Compound & System & Theory & Remark & Result \\
\hline
the bcc Mo(110) / about 10 Å of melt-quenched W2N / bcc Mo(110) junction & the lowest in energy of 3 small samples, listed from the bottom up, close-packed rows parallel & r²SCAN & a learned potential made the glass; the film has reacted with the leads & mean Bader charge of the interlayer's N atoms -1.53 e; mean Bader charge of the interlayer's W atoms 0.60 e \\
the hcp Ru(0001) / about 10 Å of melt-quenched TiN / hcp Ru(0001) junction & the lowest in energy of 3 small samples, listed from the bottom up, close-packed rows parallel & r²SCAN & a learned potential made the glass & mean Bader charge of the interlayer's N atoms -1.64 e; mean Bader charge of the interlayer's Ti atoms 1.77 e \\
the bcc Mo(110) / about 10 Å of melt-quenched TiN / bcc Mo(110) junction & the lowest in energy of 3 small samples, listed from the bottom up, close-packed rows parallel & r²SCAN & a learned potential made the glass; the film has reacted with the leads & mean Bader charge of the interlayer's N atoms -1.72 e; mean Bader charge of the interlayer's Ti atoms 1.59 e \\
the hcp Ru(0001) / 3.5 N atoms per nm² / hcp Ru(0001) junction & listed from the bottom up, close-packed rows parallel & r²SCAN & an idealized interface & mean Bader charge of the interlayer's N atoms -1.12 e; d$_{min}$(N-Ru) 2.02 Å \\
the fcc Cu(111) / 7.5 N atoms per nm² / fcc Cu(111) junction & listed from the bottom up, close-packed rows parallel, the two leads twinned & r²SCAN & an idealized interface; a lower structure may exist & mean Bader charge of the interlayer's N atoms -1.28 e; d$_{min}$(N-Cu) 1.86 Å \\
12.3 N atoms/nm² at the interface between MnP-type NiSi(010) and MnP-type NiSi(010) & stack given from the bottom upwards, close-packed rows aligned & r²SCAN & an idealized interface; a lower structure may exist & mean Bader charge of the interlayer's N atoms -2.26 e; d$_{min}$(N-Si) 1.71 Å; d$_{min}$(N-Ni) 2.06 Å \\
the hcp Ru(0001) / about 15 Å of melt-quenched TaN / hcp Ru(0001) junction & the lowest in energy of 3 small samples, listed from the bottom up, close-packed rows parallel & r²SCAN & a learned potential made the glass & mean Bader charge of the interlayer's N atoms -1.66 e; mean Bader charge of the interlayer's Ta atoms 1.74 e \\
C11b MoSi2(110) / about 10 Å of melt-quenched TiN / C11b MoSi2(110) junction & lowest total energy among 3 small samples, stack order bottom → top, close-packed rows aligned parallel & r²SCAN & a learned potential made the glass & mean Bader charge of the interlayer's N atoms -1.69 e; mean Bader charge of the interlayer's Ti atoms 1.73 e \\
MnP-type NiSi(010) / about 5 Å of melt-quenched TiN / MnP-type NiSi(010) junction & lowest total energy among 3 small samples, stack order bottom → top, close-packed rows aligned parallel & r²SCAN & a learned potential made the glass; the film has reacted with the leads & mean Bader charge of the interlayer's N atoms -1.74 e; mean Bader charge of the interlayer's Ti atoms 1.71 e \\